Computed values

ion-pair production in the gas phase (e + CH3I → CH3⁺ + I⁻ + e)
functional: ωB97M-V//ωB97X-D3(BJ)
remark: not checked against measurements
Eth (thermochemical, 0 K): 9.13 eV

the gas-phase ion-pair formation e⁻ + SiH(NHMe) → SiH⁻ + NHMe⁺ (rearranged) + e⁻
functional: r²SCAN-D4//ωB97X-D3(BJ)
remark: not checked against measurements
Eth (thermochemical, 0 K): 8.85 eV